First-principles data

At the DFT-LDA level, Si-site Sb (site 3 of 4) in SiO$_{2}$ (silicon dioxide) (No. 1) (1 out of 8) (remark: doubtful: it includes the strain energy of another functional's geometry) shows a substitution energy of 6.56 eV.

At the DFT-LDA level, a Ga$_{2}$AlAs$_{3}$(11$\bar{2}$0) slab (No. 156) (film thickness 8.1 Å) (remark: doubtful: it includes the strain energy of another functional's geometry) shows a surface energy of 0.84 J/m².

At the BLYP level, a beta-iron monoboride(001) slab (No. 62) (film thickness 4.0 Å) shows a density of states within about 0.2 eV of the Fermi level of 0.380 states/eV per atom, a spin polarisation near the Fermi level of -43.97 % and a largest spin moment on one atom of 2.376 μB.

According to DFT (PBEsol), cubic strontium fluoride has a calculated band gap of 6.89 eV.